Computed values

Crystal, Case, Functional, Length of the new Al-C bond in the product [Å]
4H-SiC(000-1) with hydrogen surface termination, "reaction Al(CH3)3(g) + H* → Al(CH3)2* + CH4(g) (exchange with a surface group; the two bonds swap partners) at a surface C atom, calculated in a cell of 0.98 square nanometers", r²SCAN+rVV10, 1.95